{"formula": "ordered PtSSe0.75Te0.25", "sg": "Pm", "case": "Bi_S center (site 3 of 4), 1-in-8 replacement", "xc": "rVV10", "electronic density of states near the Fermi level (within about 0.4 eV) [states/eV per atom]": 0.318}
{"formula": "Zr3Ta4C7", "sg": "C2/m", "case": "Hf_Zr center (site 1 of 2), 1-in-9 replacement", "xc": "optB88-vdW", "electronic density of states near the Fermi level (within about 0.4 eV) [states/eV per atom]": 0.271}
{"formula": "V4CrFe3", "sg": "P4/mmm", "xc": "r2SCAN", "remark": "doubtful", "electronic density of states near the Fermi level (within about 0.4 eV) [states/eV per atom]": 0.800, "spin polarisation near the Fermi level [%]": 25.99, "maximum atom-resolved spin moment [Bohr magnetons]": 1.911}
{"formula": "HfTi4C2N3", "sg": "R3m", "case": "Sn_Ti center (site 3 of 4), 1-in-16 replacement", "xc": "HSE06", "electronic density of states near the Fermi level (within about 0.4 eV) [states/eV per atom]": 0.254}
{"formula": "Ca5Mg4Al", "sg": "P4/mmm", "xc": "r2SCAN+D3(BJ)", "electronic density of states near the Fermi level (within about 0.4 eV) [states/eV per atom]": 0.693}
{"formula": "Y6RhZn", "sg": "C2/m", "case": "Al_Zn center, 1-in-4 replacement", "xc": "HSE06", "electronic density of states near the Fermi level (within about 0.4 eV) [states/eV per atom]": 0.907}
{"formula": "Ba4PtPdBr2", "sg": "P2/m", "case": "V_Ba^× center (next to 3 Br, 1 Pd and 2 Pt), 32-atom supercell", "xc": "LDA", "electronic density of states near the Fermi level (within about 0.4 eV) [states/eV per atom]": 0.492}
{"formula": "Mg2ScTi3S8", "sg": "R-3m", "case": "Se_S center (next to 1 Mg and 3 Ti), 1-in-16 replacement", "xc": "PBEsol", "remark": "doubtful: the average over energy may be far from the value at the Fermi level itself, and can even change the other way", "electronic density of states near the Fermi level (within about 0.4 eV) [states/eV per atom]": 0.618}